DFT results

| Crystal | Symmetry | Functional | Result |
|---|---|---|---|
| Rb2Ag2PaSe4 | C2/m | r2SCAN+rVV10 | Vzz(Rb) -2.10 ×10²¹ V/m²; Rb-site field-gradient asymmetry parameter 0.09; unsigned quadrupole coupling constant (QCC) of Rb 6.78 MHz; Rb NQR frequency ν_NQR (highest line) 3.39 MHz; Vzz(Ag) -1.33 ×10²¹ V/m²; Ag-site field-gradient asymmetry parameter 0.44 |
| ScTi4Fe5 | P4/mmm | DFT-r2SCAN | bare conduction-electron plasma energy Ep 4.04 eV; minimum unscreened ħω_p over polarizations 3.50 eV; lowest bulk plasmon energy 10.83 eV; solar absorptance at zero transmittance 45 %; VLT (10 nm film) 12 %; hyperbolic bandwidth 0.00 eV |
| Y3W2N6 | I4/mmm | DFT-r2SCAN | mean atomic volume 13.1 Å³ per atom |
| lawsonite (CaAl2Si2O7(OH)2·H2O) | Pnma | DFT-r2SCAN | effective electron mass in the c direction 0.46 mₑ; electron effective mass along the a axis 0.47 mₑ; electron mass parallel to the b-axis 0.47 mₑ |